DFT-PBEsol predicts that In incorporated on the Zn sublattice in HfCu₄Zn₄ (I4/mmm, No. 139) (1 in every 12 substituted) has a substitution energy E_sub of 0.4 eV.

r2SCAN+rVV10+SOC predicts that Au incorporated on the Pd sublattice (site 1 of 3) in Pd₄Ni₂Ge₂Si (Amm2, No. 38) (1 in every 16 substituted) (remark: doubtful: it includes the strain energy of another functional's geometry) has a substitution energy E_sub of 1.0 eV.

DFT-PBEsol predicts that I incorporated on the Cl sublattice in Sr₂CuO₂Cl₂ (I4/mmm, No. 139) (1 in every 10 substituted) has a substitution energy E_sub of 1.4 eV.

DFT-r2SCAN gives N incorporated on the O sublattice (3-fold site) in EuTaO₄ (C2/c, No. 15) (1 in every 16 substituted) a substitution energy E_sub of 5.2 eV.

vdW-DF-cx gives Na incorporated on the In sublattice in InNbO₄ (P2/c, No. 13) (1 in every 4 substituted) (remark: doubtful: it includes the strain energy of another functional's geometry) a substitution energy E_sub of 3.7 eV.

AM05 gives Ge incorporated on the Sn sublattice (site 2 of 2) in ordered Sn₀.₂₅Si₀.₇₅ (P3m1, No. 156) (1 in every 8 substituted) (remark: doubtful: it includes the strain energy of another functional's geometry) a substitution energy E_sub of -0.4 eV.

OFR2 gives Pb substituting for Pd in TaPd (P4/nmm) (1 in 16) (remark: doubtful: it includes the strain energy of another functional's geometry) a substitution energy E_sub of 2.2 eV.

PET-OMAD-S (machine-learned potential) gives Ti incorporated on the Si sublattice in Ta₂Si (I4/mcm, No. 140) (1 in every 8 substituted) a substitution energy E_sub of 2.7 eV.